DFT results

Crystal & Space group & Functional & Result \\
\hline
trigonal PtCu2Zn3 & P-3m1, trigonal & r2SCAN & electronic DOS at the Fermi energy 0.27 per eV per atom \\
orthorhombic HgPd2PtO6 & Cmmm, orthorhombic & HSE06 & calculated bandgap energy 0.3 eV \\
hexagonal LaMg3P3 & P6_3/mmc, hexagonal & r2SCAN & G 39.7 GPa; Young's modulus E 98.7 GPa; lateral contraction ratio ν 0.24; mass per unit volume 3.07 g/cm^3; incompressibility K 64.2 GPa; universal anisotropy index A^U 0.06 \\
hexagonal Zr3CoNiPtAl3 & P-6, hexagonal & r2SCAN & G 72.8 GPa; Young's modulus E 188 GPa; lateral contraction ratio ν 0.29; mass per unit volume 7.51 g/cm^3; incompressibility K 152 GPa; universal anisotropy index A^U 1.0 \\
YbMg2Sb2 & P-3m1 & HSE06 & calculated Eg (direct) 1.78 eV; calculated band-gap energy (incl. SOC) 0.65 eV; calculated direct band gap with SOC 1.19 eV \\
alpha-V4As3 & Cmcm, orthorhombic & r2SCAN & mean Bader basin volume V_Bader of V 11.1 Å³; mean Bader basin volume V_Bader of As 21.1 Å³ \\
BiScO3 & Pnma & r2SCAN & rate of change of the band gap with pressure 5.2 meV/GPa; calculated hydrostatic deformation potential of the gap (dE_g/dlnV) -0.83 eV; calculated V(∂Eg^dir/∂V) -0.54 eV; incompressibility K 160 GPa \\
tetragonal SrCu2Sb2O4Se2 & I4/mmm, tetragonal & r2SCAN+rVV10 & DOS at the Fermi level (SOC included) 0.29 per eV per atom \\